When the inner-shell 3d5/2 electrons of Gd atoms in Gd₃GaO₆ (Cmc2₁, no. 36) is calculated with HSE, the binding energy EB (E_VBM = 0) is 1179.56 eV.
When the inner-shell 3d5/2 electrons of Gd atoms in gadolinium aluminate perovskite (Pnma, no. 62) is calculated with HSE, the binding energy EB (E_VBM = 0) is 1179.75 eV.
When the inner-shell 2p electrons of Cu atoms in Cu₂MgO₃ (Pmmn, no. 59) (reference: copper, in space group 225) is calculated with r²SCAN (remark: Divalent Cu's line probably comes out about 2 eV too low, so even the shift's sign may be wrong), the binding energy EB (E_VBM = 0) is 931.20 eV, the core-level binding energy shift is -1.50 eV and the screening correction to the initial-state core-level shift is -0.90 eV.
We ran r²SCAN on the inner-shell 2p electrons of Cu atoms in Ca₃Cu₂O₅ (Immm, no. 71) (reference: copper, in space group 225) (remark: Divalent Cu's line probably comes out about 2 eV too low, so even the shift's sign may be wrong) and found that its binding energy EB (E_VBM = 0) is 931.89 eV, its core-level binding energy shift is -0.81 eV and its screening correction to the initial-state core-level shift is -0.91 eV.